{"formula": "triclinic Os5Sc15C19", "sg": "P-1", "xc": "r²SCAN+rVV10", "B_0 [GPa]": 198}
{"formula": "trigonal Ir2YO6", "sg": "P-31m", "xc": "DFT (r2SCAN)", "B_0 [GPa]": 165}
{"formula": "monoclinic Ge4Te3S", "sg": "C2/m", "xc": "r²SCAN+rVV10", "B_0 [GPa]": 28}
{"formula": "monoclinic AsS2", "sg": "P2_1", "xc": "r²SCAN+rVV10", "B_0 [GPa]": 18}
{"formula": "trigonal Pb2Sr", "sg": "P-3m1", "xc": "DFT (r2SCAN)", "B_0 [GPa]": 33}
{"formula": "orthorhombic In3Se2S2", "sg": "Imma", "xc": "DFT (r2SCAN)", "B_0 [GPa]": 54}
{"formula": "orthorhombic Sn3ZnO7", "sg": "Pmn2_1", "xc": "DFT (r2SCAN)", "B_0 [GPa]": 186}
{"formula": "triclinic MoLi4O5", "sg": "P-1", "xc": "DFT (r2SCAN)", "B_0 [GPa]": 87}
{"formula": "orthorhombic MnMgNa2F6", "sg": "Pna2_1", "xc": "r²SCAN+U", "B_0 [GPa]": 72}
{"formula": "monoclinic Ir3AgO8", "sg": "C2/m", "xc": "DFT (r2SCAN)", "B_0 [GPa]": 234}
{"formula": "SmHgW2O8", "sg": "P-1", "xc": "r²SCAN+rVV10", "B_0 [GPa]": 53}
{"formula": "orthorhombic OsRe2Mo", "sg": "Pmm2", "xc": "DFT (r2SCAN)", "B_0 [GPa]": 361}
{"formula": "rhombohedral Al5Rh3Mg2", "sg": "R-3m", "xc": "DFT (r2SCAN)", "B_0 [GPa]": 140}
{"formula": "orthorhombic Sc3CaO2N2", "sg": "Cmmm", "xc": "DFT (r2SCAN)", "B_0 [GPa]": 182}
{"formula": "monoclinic Ta5ZrC5", "sg": "C2/m", "xc": "DFT (r2SCAN)", "B_0 [GPa]": 286}
{"formula": "cubic Sn2Rb2O3", "sg": "I2_13", "xc": "DFT (r2SCAN)", "B_0 [GPa]": 25}
{"formula": "KCu3Se2", "sg": "P-3m1", "xc": "r²SCAN+rVV10", "B_0 [GPa]": 23}
{"formula": "GeSi7", "sg": "P-43m", "xc": "DFT (r2SCAN)", "B_0 [GPa]": 94}
{"formula": "tetragonal CoLi4H4", "sg": "I4/m", "xc": "DFT (r2SCAN)", "B_0 [GPa]": 44}
{"formula": "cubic BiCdIr", "sg": "F-43m", "xc": "r²SCAN+rVV10", "B_0 [GPa]": 114}
{"formula": "Os2RbO6 beta-pyrochlore", "xc": "DFT (PBEsol)", "B_0 [GPa]": 140}
{"formula": "Cu7Be6", "sg": "R-3m", "xc": "DFT (r2SCAN)", "B_0 [GPa]": 151}
{"formula": "LiMgMn2GeAs", "sg": "P4mm", "xc": "DFT (r2SCAN)", "B_0 [GPa]": 57}
{"formula": "rhombohedral Zr2S3Cl", "sg": "R-3m", "xc": "DFT (r2SCAN)", "B_0 [GPa]": 37}
{"formula": "orthorhombic VO2Cl (vanadium dioxychloride)", "sg": "Pnma", "xc": "r²SCAN+rVV10", "B_0 [GPa]": 24}
{"formula": "NaLiYScSeS3", "sg": "R-3m", "xc": "DFT (r2SCAN)", "B_0 [GPa]": 51}
{"formula": "monoclinic SnPd3O8", "sg": "P2", "xc": "DFT (r2SCAN)", "B_0 [GPa]": 210}
{"formula": "rhombohedral GeS (germanium(II) sulfide)", "sg": "R-3m", "expt.": "GeS (alpha-SnS type, Pnma): bulk modulus = 40.7 GPa", "xc": "r²SCAN+D4", "B_0 [GPa]": 33}
{"formula": "tetragonal AlGa4Ir3", "sg": "P-4n2", "xc": "DFT (r2SCAN)", "B_0 [GPa]": 183}
{"formula": "tetragonal HfPo", "sg": "P4/nmm", "xc": "r²SCAN+D4", "B_0 [GPa]": 44}
{"formula": "cubic SrMoO3 (strontium molybdenum trioxide)", "sg": "Pm-3m", "xc": "DFT-LDA", "B_0 [GPa]": 219}
{"formula": "monoclinic AlK5O4", "sg": "P2_1/c", "xc": "DFT (r2SCAN)", "B_0 [GPa]": 33}